First-principles data

When NbRh2Pd (space group P4/mmm) is calculated with DFT-r2SCAN, the EFG V_zz (Pd) is -3.84 ×10²¹ V/m², the quadrupole asymmetry parameter for palladium is 0.00, the size of the Pd NMR quadrupolar coupling C_Q is 61.3 MHz and the max. NQR freq. (Pd) is 18.4 MHz.
We ran r²SCAN+U on tetragonal FeOsO₄ (space group I4₁md) and found that its average Bader volume of Fe is 7.6 Å3, its average Bader volume of Os is 10.6 Å3 and its average Bader volume of O is 11.4 Å3.
We ran DFT-r2SCAN on monoclinic ordered Pd₃In₁.₅Ga₀.₅ (space group P2₁/m) and found that its EFG V_zz (Ga) is -2.72 ×10²¹ V/m², its quadrupole asymmetry parameter for gallium is 0.33, its size of the Ga NMR quadrupolar coupling C_Q is 11.3 MHz and its max. NQR freq. (Ga) is 5.73 MHz.
We ran r²SCAN+rVV10 on rhombohedral AgSbTe₂ (silver antimony ditelluride) (space group R3̄m) and found that its EFG V_zz (Ag) is 0.42 ×10²¹ V/m², its quadrupole asymmetry parameter for silver is 0.00, its EFG V_zz (Sb) is -0.15 ×10²¹ V/m², its quadrupole asymmetry parameter for antimony is 0.00, its size of the Sb NMR quadrupolar coupling C_Q is 1.99 MHz and its max. NQR freq. (Sb) is 0.598 MHz.
When Rb4OsO4 (space group I4/m) is calculated with DFT-HSE06, the maximum absolute site-projected moment within Os spheres is 0.86 μB and the maximum absolute site-projected moment within O spheres is 0.14 μB.
When Pb4Te2SeS (space group P2/m) is calculated with DFT-HSE06, the calculated E_gap is 0.9 eV.
We ran DFT-r2SCAN on orthorhombic SrIn₃Sn (space group Cmcm) and found that its EFG V_zz (Sr) is -0.70 ×10²¹ V/m², its quadrupole asymmetry parameter for strontium is 0.34, its size of the Sr NMR quadrupolar coupling C_Q is 5.14 MHz, its max. NQR freq. (Sr) is 0.849 MHz, its EFG V_zz (Sn) is 4.33 ×10²¹ V/m² and its quadrupole asymmetry parameter for tin is 0.36.
We ran DFT-r2SCAN on Sc5GaSn3 (space group P63/mcm) and found that its average Bader volume of Sc is 12.8 Å3, its average Bader volume of Ga is 24.2 Å3 and its average Bader volume of Sn is 36.6 Å3.